hexagonal GaN(11-20) with a BaNbO3(111) overlayer / r²SCAN+rVV10 / minimum interfacial distance: 1.86 Å / interfacial dipole energy: -0.34 eV
cubic C(110) with a Bi12SiO20(110) overlayer / r²SCAN+rVV10 / minimum interfacial distance: 1.35 Å